Computed values

HSE06 ΔSCF on r²SCAN geometries predicts that an In atom (neighbours O at 2.08, 2.13, 2.20, 2.46 and 2.57 Å; H at 1.75 Å; nearest metal Ga at 3.02 Å; 1.75 Å from the defect) at an O vacancy holding two H (charge +2; as one H on metal and a hydroxyl; the missing O was bonded to 2 In and 1 Zn; nearest metals In at 1.8 Å, Zn at 2.5 Å, Zn at 2.7 Å, In at 2.8 Å and Zn at 3.2 Å) in amorphous mixed oxide of indium, gallium and zinc in the atomic proportions 2:1:2 (remark: not checked against measurements; a learned potential made the glass; the structure isn't a minimum in HSE06; includes a lasting rearrangement of the glass; without the cell's charged background, about 0.2 eV higher per unit of positive charge) has an indium 3d core-level binding energy minus its mean value in the film without defects of 0.42 eV.